DFT results

PBEsol predicts that S1 Te1 Zn2 (space group P3m1, #156) ((11-20)-plane biaxial strain: +2.4%, cell clamped out of plane) (remark: doubtful: the gap is so narrow that the bands may be crossed or inverted) has a calculated smallest direct gap of 0.023 eV.
evGW0@r2SCAN gives Cd4 S1 Se3 (space group Pm, #6) ((001) plane strained biaxially by +1.6%) a calculated smallest direct gap of 1.375 eV.